At the HISS+SOC level, LuNi4Ga2Al (space group R-3m) ((10-10)-plane biaxial strain: -0.5%) shows a theoretical band gap of 0.00 eV.

At the HSE06 level, MgAl2Se4 (space group P-42m) (P222 ordered phase) shows a theoretical band gap of 3.08 eV.